formula & space group & functional & result \\
\hline
tetragonal gadolinium osmium silicide GdOs$_2$Si$_2$ & I4/mmm, no. 139 & r2SCAN & electron occupation of the 5d subshell per gadolinium atom 2.1; centre of gravity of the occupied Gd 5d states with respect to the Fermi energy -2.96 eV; electron occupation of the 4f subshell per gadolinium atom 7.1; centre of gravity of the occupied Gd 4f states with respect to the Fermi energy -5.04 eV; electron occupation of the 5d subshell per osmium atom 7.2; centre of gravity of the occupied Os 5d states with respect to the Fermi energy -2.68 eV \\
triclinic C$_{10}$H$_{20}$N$_4$O$_4$S & P$\bar{1}$, no. 2 & r2SCAN+rVV10 & electron occupation of the 2p subshell per carbon atom 2.6; carbon 2p band centre (filled states only, valence band top at zero) -4.97 eV; electron occupation of the 1s subshell per hydrogen atom 0.6; hydrogen 1s band centre (filled states only, valence band top at zero) -5.80 eV; electron occupation of the 2p subshell per oxygen atom 4.7; oxygen 2p band centre (filled states only, valence band top at zero) -3.60 eV \\